DFT results

With HSE06 on r2SCAN geometries, we obtain for an O atom (bonded to 4 Zn; 3.50 Å from the defect) at interstitial H (charge -1; as a hydroxyl; nearest metals Zn at 2.3 Å, Zn at 2.5 Å, Zn at 2.8 Å, Zn at 3.0 Å and Zn at 3.4 Å) in amorphous Ga-Zn mixed oxide with a molar Ga-to-Zn ratio of 1:5 (remark: such values missed their lab check; a learned potential made the glass; metals trap two of the electrons, and in HSE06 such forms are almost never as stable as charge +1; includes a lasting rearrangement of the glass) a quadrupole coupling C_Q of ¹⁷O of 3.89 MHz. With HSE06 on r2SCAN geometries, we obtain for an O atom (bonded to 2 Ga and 2 Zn; 2.89 Å from the defect) at an O vacancy with one H 2.8 Å away (charge -1; as H on metal; the missing O was bonded to 3 Ga; the metals nearest to the vacant site are Ga at 1.5 Å, Ga at 1.6 Å, Ga at 2.5 Å, Zn at 3.3 Å and Zn at 3.7 Å) in amorphous Ga-Zn mixed oxide with a molar Ga-to-Zn ratio of 1:2 (remark: such values missed their lab check; a learned potential made the glass; metals trap two of the electrons, and in HSE06 such forms are almost never as stable as charge +1) a quadrupole coupling C_Q of ¹⁷O of -3.37 MHz.